formula  space group  system  theory  remark  surface energy γ [J/m^2]
RhIn2  Fm-3m  (111) surface, 7.2 Å film  r2SCAN+SOC  -  0.95
Np1 Pt1 (010) surface  Cmcm, No. 63  d_slab = 20.6 Å  PBEsol  -  1.23
Ba6 Ni1 Sr8 (0001) surface  R-3, No. 148  d_slab = 13.9 Å  PBEsol  -  0.34
RhNi3  Pm-3m  (111) surface, 4.1 Å film  HSE06  doubtful: it includes the strain energy of another functional's geometry  1.49